Calculated properties

* BaCu2GeS3Se [P1], under biaxial strain of +2% in the (100) plane, other dimensions fixed: r2SCAN meta-GGA lowest optical phonon at the zone centre (negative if imaginary) 40.08 cm⁻¹
* ReTe2 [P-6m2]: rVV10 (remark: without LO-TO splitting) highest zone-center phonon 207 cm-1
* ordered Sn0.125Ge0.125Si0.75 [Amm2]: PET-OMat-S (machine-learned potential) formation energy 0.08 eV/atom
* CaMg2VO4 (calcium magnesium vanadium oxide) [Cmmm]: MS2 (remark: not the ground state; doubtful: it includes the strain energy of another functional's geometry) energy of mixing from Mg3VO4 and Ca3VO4 in the Cmmm structure 66.59 meV/atom
* Sc2HfPd intermetallic [P4/mmm]: GGA-PBEsol volume 19.7 Å³/atom
* BaSc2AgZn intermetallic [I4mm]: GGA-PBEsol formation energy -0.05 eV/atom
* Cu3Sn intermetallic [P63/mmc], under biaxial strain of +1.5% in the (11-20) plane: HSE06 hybrid DFT calculated band gap 0.00 eV [measured: unstrained Cu3Sn (phase not stated): band gap = 0 eV (a metal, no gap)]
* ordered Ge0.5Si0.5C [P-6m2], [1-100] axis strained uniaxially by +1.5%: PET-OMAD-S+D3(BJ) (machine-learned potential) energy relative to the unstrained cell 3.846 meV/atom, uniaxial stress, positive in tension 6.065 GPa